First-principles data

Compound; Space group; Theory; Calculated excess of the least direct gap over the band gap by DD-RSH-CAM [eV]
BeZn₄S₅; I4̄m2, no. 119; DD-RSH-CAM with spin-orbit coupling; 0.00